Computed values

HISS predicts that interstitial H near the interface of HfO2/SiO2 on Si(001) (2.8 Å into the amorphous SiO2 from interface 3, the second interface of SiO2 with HfO2, bonded to 1 O at charge +1, bonded to 1 Hf at charge -1) (remark: one site in one model; shallow levels aren't counted) has a stable charge state at the Si VBM of 1 e and a defect charge state with the Fermi level at the Si conduction band edge of -1 e.